Computed values

We ran RPBE//rev-vdW-DF2 on the reaction cyclo[CH(SiH3)CHCHCHCH]* → cyclo[CH(SiH2)CHCHCHCH]* + H* on Si-terminated hexagonal MoSi2(10-11) (remark: not checked against measurements) and found that its energy of reaction with all species adsorbed separately is -0.50 eV.